Simulation summary

According to r2SCAN on HSE06 geometries, the complex formed by Hf-site Ca and O-site S (Ca$_{Hf}$–S$_{O}$) in baddeleyite-type hafnium(IV) oxide (charge +1, spin 1/2, on the O site with 3 Hf at a mean 2.08 Å, about C1 symmetry, nucleus: O with 3 Hf at 2.04 to 2.13 Å, 2.62 Å from the atom with the most spin) (remark: this charge is never the stable one) has a quadrupolar coupling constant χ of oxygen-17 of 0.75 MHz and a N↑ − N↓ in the atom's Voronoi cell of 0.039 electrons.